CrWN2 (space group Amm2) by r2SCAN => 3d-projected local density of states at the Fermi level per eV per chromium atom 0.035, 5d-projected local density of states at the Fermi level per eV per tungsten atom 0.032, 2p-projected local density of states at the Fermi level per eV per nitrogen atom 0.005
LuPtAl (space group Pnma) by r2SCAN => 5d-projected local density of states at the Fermi level per eV per lutetium atom 0.47, 4f-projected local density of states at the Fermi level per eV per lutetium atom 0.002, 5d-projected local density of states at the Fermi level per eV per platinum atom 0.14, 3p-projected local density of states at the Fermi level per eV per aluminum atom 0.36
BaNi4Au8 (space group I4/mmm) by r2SCAN => 5d-projected local density of states at the Fermi level per eV per barium atom 0.22, 3d-projected local density of states at the Fermi level per eV per nickel atom 1.01, 5d-projected local density of states at the Fermi level per eV per gold atom 0.098
WPd2Cu (space group R3m) by r2SCAN => 5d-projected local density of states at the Fermi level per eV per tungsten atom 1.24, 4d-projected local density of states at the Fermi level per eV per palladium atom 0.63, 3d-projected local density of states at the Fermi level per eV per copper atom 0.20
ScTiRh (space group P4/nmm) by r2SCAN => 3d-projected local density of states at the Fermi level per eV per scandium atom 0.40, 3d-projected local density of states at the Fermi level per eV per titanium atom 0.69, 4d-projected local density of states at the Fermi level per eV per rhodium atom 0.23
MnPd3Pt2 (space group Cmmm) by r2SCAN => 3d-projected local density of states at the Fermi level per eV per manganese atom 0.19, 4d-projected local density of states at the Fermi level per eV per palladium atom 0.88, 5d-projected local density of states at the Fermi level per eV per platinum atom 1.00
NaTlN (space group C2/m) by r2SCAN => 6s-projected local density of states at the Fermi level per eV per thallium atom 0.10, 6p-projected local density of states at the Fermi level per eV per thallium atom 0.39, 2p-projected local density of states at the Fermi level per eV per nitrogen atom 0.39
La3GeS2 (space group P-3m1) by r2SCAN+rVV10 => 5d-projected local density of states at the Fermi level per eV per lanthanum atom 0.51, 4f-projected local density of states at the Fermi level per eV per lanthanum atom 0.11, 4s-projected local density of states at the Fermi level per eV per germanium atom 0.002, 4p-projected local density of states at the Fermi level per eV per germanium atom 0.27, 3p-projected local density of states at the Fermi level per eV per sulfur atom 0.070
TiNiH3 (space group Cmcm) by r2SCAN => 3d-projected local density of states at the Fermi level per eV per titanium atom 0.99, 3d-projected local density of states at the Fermi level per eV per nickel atom 0.49, 1s-projected local density of states at the Fermi level per eV per hydrogen atom 0.017
Mg5PdSn (space group P4/mmm) by r2SCAN => 4d-projected local density of states at the Fermi level per eV per palladium atom 0.096, 5s-projected local density of states at the Fermi level per eV per tin atom 0.032, 5p-projected local density of states at the Fermi level per eV per tin atom 0.39
Sr3Cu8Zn3 (space group Immm) by r2SCAN => 4d-projected local density of states at the Fermi level per eV per strontium atom 0.51, 3d-projected local density of states at the Fermi level per eV per copper atom 0.077, 3d-projected local density of states at the Fermi level per eV per zinc atom 0.007
La2Rh4Ge3Bi (space group P-4m2) by r2SCAN => 6p-projected local density of states at the Fermi level per eV per bismuth atom 0.28
Hf4MnCuP2 (space group Pm) by r2SCAN => 5d-projected local density of states at the Fermi level per eV per hafnium atom 0.52, 3d-projected local density of states at the Fermi level per eV per manganese atom 0.48, 3d-projected local density of states at the Fermi level per eV per copper atom 0.096, 3p-projected local density of states at the Fermi level per eV per phosphorus atom 0.065
Y3Mn4Ge4 (space group Immm) by r2SCAN => 4d-projected local density of states at the Fermi level per eV per yttrium atom 0.73, 3d-projected local density of states at the Fermi level per eV per manganese atom 0.64, 4s-projected local density of states at the Fermi level per eV per germanium atom 0.013, 4p-projected local density of states at the Fermi level per eV per germanium atom 0.15
Ti6NbMo2 (space group P-3m1) by r2SCAN => 3d-projected local density of states at the Fermi level per eV per titanium atom 0.97, 4d-projected local density of states at the Fermi level per eV per niobium atom 0.66, 4d-projected local density of states at the Fermi level per eV per molybdenum atom 0.54
Ca6Mg3Al (space group P21/m) by r2SCAN => 3d-projected local density of states at the Fermi level per eV per calcium atom 0.68, 3p-projected local density of states at the Fermi level per eV per aluminum atom 0.73
YMn2Se4 (space group Cmcm) by r2SCAN => 4d-projected local density of states at the Fermi level per eV per yttrium atom 0.10, 3d-projected local density of states at the Fermi level per eV per manganese atom 0.24, 4p-projected local density of states at the Fermi level per eV per selenium atom 0.34
CaTiIr (space group P4/nmm) by r2SCAN => 3d-projected local density of states at the Fermi level per eV per calcium atom 0.62, 3d-projected local density of states at the Fermi level per eV per titanium atom 1.81, 5d-projected local density of states at the Fermi level per eV per iridium atom 0.39
La2Ir5AlB2 (space group P4/mbm) by r2SCAN => 5d-projected local density of states at the Fermi level per eV per lanthanum atom 0.12, 4f-projected local density of states at the Fermi level per eV per lanthanum atom 0.020, 5d-projected local density of states at the Fermi level per eV per iridium atom 0.33, 3p-projected local density of states at the Fermi level per eV per aluminum atom 0.078, 2p-projected local density of states at the Fermi level per eV per boron atom 0.11
CaLa2Se3 (space group Immm) by r2SCAN+rVV10 => 3d-projected local density of states at the Fermi level per eV per calcium atom 0.21, 5d-projected local density of states at the Fermi level per eV per lanthanum atom 0.89, 4f-projected local density of states at the Fermi level per eV per lanthanum atom 0.17, 4p-projected local density of states at the Fermi level per eV per selenium atom 0.055
Fe3Sb (space group Fm-3m) by r2SCAN => 3d-projected local density of states at the Fermi level per eV per iron atom 0.79, 5s-projected local density of states at the Fermi level per eV per antimony atom 0.036, 5p-projected local density of states at the Fermi level per eV per antimony atom 0.23
Ba2CuAu3Ge4 (space group P-4m2) by r2SCAN => 5d-projected local density of states at the Fermi level per eV per barium atom 0.39, 3d-projected local density of states at the Fermi level per eV per copper atom 0.16, 5d-projected local density of states at the Fermi level per eV per gold atom 0.12, 4s-projected local density of states at the Fermi level per eV per germanium atom 0.054, 4p-projected local density of states at the Fermi level per eV per germanium atom 0.53
HfZr5Co6 (space group Immm) by r2SCAN => 5d-projected local density of states at the Fermi level per eV per hafnium atom 0.53, 4d-projected local density of states at the Fermi level per eV per zirconium atom 0.65, 3d-projected local density of states at the Fermi level per eV per cobalt atom 0.19
Ce2AgS4 (space group Fdd2) by r2SCAN => 4d-projected local density of states at the Fermi level per eV per silver atom 0.040, 5d-projected local density of states at the Fermi level per eV per cerium atom 0.033, 4f-projected local density of states at the Fermi level per eV per cerium atom 3.53, 3p-projected local density of states at the Fermi level per eV per sulfur atom 0.057
Ti5Sn3N (space group P63/mcm) by r2SCAN => 3d-projected local density of states at the Fermi level per eV per titanium atom 1.11, 5s-projected local density of states at the Fermi level per eV per tin atom 0.007, 5p-projected local density of states at the Fermi level per eV per tin atom 0.11, 2p-projected local density of states at the Fermi level per eV per nitrogen atom 0.11
LiEu3O4 (space group Pnma) by r2SCAN => 5d-projected local density of states at the Fermi level per eV per europium atom 0.046, 4f-projected local density of states at the Fermi level per eV per europium atom 3.12, 2p-projected local density of states at the Fermi level per eV per oxygen atom 0.11
HfPd14Zn (space group P4/mmm) by r2SCAN => 5d-projected local density of states at the Fermi level per eV per hafnium atom 0.17, 4d-projected local density of states at the Fermi level per eV per palladium atom 0.90, 3d-projected local density of states at the Fermi level per eV per zinc atom 0.005
La2Pt4ZnSi3 (space group P-4m2) by r2SCAN => 5d-projected local density of states at the Fermi level per eV per lanthanum atom 0.73, 4f-projected local density of states at the Fermi level per eV per lanthanum atom 0.077, 5d-projected local density of states at the Fermi level per eV per platinum atom 0.30, 3d-projected local density of states at the Fermi level per eV per zinc atom 0.012, 3p-projected local density of states at the Fermi level per eV per silicon atom 0.39
Hf6VAs2 (space group P-62m) by r2SCAN => 5d-projected local density of states at the Fermi level per eV per hafnium atom 0.71, 3d-projected local density of states at the Fermi level per eV per vanadium atom 1.21, 4s-projected local density of states at the Fermi level per eV per arsenic atom 0.006, 4p-projected local density of states at the Fermi level per eV per arsenic atom 0.076
Pd2Au2Zn5 (space group P-1) by r2SCAN => 4d-projected local density of states at the Fermi level per eV per palladium atom 0.17, 5d-projected local density of states at the Fermi level per eV per gold atom 0.062, 3d-projected local density of states at the Fermi level per eV per zinc atom 0.006
Ba2ZnTcO6 (space group Fm-3m) by r2SCAN => 5d-projected local density of states at the Fermi level per eV per barium atom 0.090, 3d-projected local density of states at the Fermi level per eV per zinc atom 0.013, 4d-projected local density of states at the Fermi level per eV per technetium atom 2.26, 2p-projected local density of states at the Fermi level per eV per oxygen atom 0.30
Zr2NiRh5 (space group Pbam) by r2SCAN => 4d-projected local density of states at the Fermi level per eV per zirconium atom 0.47, 3d-projected local density of states at the Fermi level per eV per nickel atom 0.84, 4d-projected local density of states at the Fermi level per eV per rhodium atom 0.72